Compound, Space group, Method, C33 [GPa], C44 [GPa], C66 [GPa]
rock-salt SrSe, Fm-3m, r²SCAN+D3, 111, 23.1, 23.1